With DFT (r2SCAN), we obtain for RuIr$_{3}$O$_{8}$ (Immm, no. 71) (-3% biaxial strain parallel to (100)) a N(E) within ~0.4 eV of E$_{F}$ of 0.436 states/eV per atom and an average in-plane stress (tensile positive) of -16.33 GPa.
Calculations on VMo3B4 (Pm) with DFT (r2SCAN) yield a N(E) within ~0.4 eV of E$_{F}$ of 0.476 states/eV per atom.
Calculations on CoPt2 (Immm) (spins up-down-up-down) with vdW-DF2 yield a N(E) within ~0.4 eV of E$_{F}$ of 1.473 states/eV per atom, a maximum atom-resolved spin moment of 1.922 μB and an energy referenced to the solution from a parallel initial spin alignment of 54.59 meV per Co atom.
Calculations on Nb11W (Immm) with r2SCAN+SOC yield a N(E) within ~0.4 eV of E$_{F}$ of 1.275 states/eV per atom.
Calculations on V$_{9}$Se$_{8}$ (P1, no. 1) with DFT (r2SCAN) yield a N(E) within ~0.4 eV of E$_{F}$ of 0.609 states/eV per atom.
Calculations on Ti$_{3}$Co$_{5}$Al$_{4}$ (Pmm2, no. 25) with DFT (LDA) yield a N(E) within ~0.4 eV of E$_{F}$ of 0.762 states/eV per atom, a spin polarization near the Fermi level of -5.16 % and a maximum atom-resolved spin moment of 0.332 μB.
With HISS, we obtain for CoGe$_{2}$ (Cmce, no. 64) a N(E) within ~0.4 eV of E$_{F}$ of 0.226 states/eV per atom.
With DFT (PBEsol), we obtain for Si$_{6}$CSn$_{4}$Ge (P1, no. 1) (-1.5% biaxial strain parallel to (010)) a N(E) within ~0.4 eV of E$_{F}$ of 0.113 states/eV per atom, a strain energy per atom of 5.170 meV atom⁻¹ and an average in-plane stress (tensile positive) of -2.478 GPa.